We ran r²SCAN+rVV10 on the (0001) surface plane of phenacite (Be<sub>2</sub>SiO<sub>4</sub>) and found that its surface energy is 1.64 J/m2. We ran r2SCAN on a (011)-oriented Fe<sub>13</sub>Ga<sub>3</sub> surface (Amm2, no. 38) and found that its surface energy is 2.06 J/m2.